1. Al (Fm-3m, no. 225), hydrogen atoms inserted at random interstitial positions, concentration of 12.0 per 100 host sites: PBEsol minimum H–H nearest-neighbor distance 1.93 Å, shortest H–Al distance 1.81 Å, minimum Al–Al nearest-neighbor distance 2.68 Å
2. TaN (P-6m2, no. 187), randomly distributed substitutional H on N sites, c = 5.9/100 per lattice site, or 12% relative to N sites only: PBEsol minimum H–H nearest-neighbor distance 1.86 Å, shortest H–N distance 2.18 Å, shortest H–Ta distance 1.87 Å, minimum N–N nearest-neighbor distance 2.85 Å, shortest N–Ta distance 2.17 Å, minimum Ta–Ta nearest-neighbor distance 2.76 Å
3. Rh (Fm-3m, no. 225), hydrogen atoms inserted at random interstitial positions, concentration of 5.8 per 100 host sites: PBEsol minimum H–H nearest-neighbor distance 2.68 Å, shortest H–Rh distance 1.90 Å, minimum Rh–Rh nearest-neighbor distance 2.61 Å